First-principles data

Task: estimate the r2SCAN with semicore states result for an O atom (bonded to 1 In, 1 Ga and 2 Zn at 1.90 to 2.23 Å) in a-InGaZnO₄ at a low density of 4.75 g/cm³ (no defects, quench #2) (remark: such values missed their lab check; a learned potential made the glass).
Answer: ¹⁷O quadrupole coupling constant (C_Q) 1.98 MHz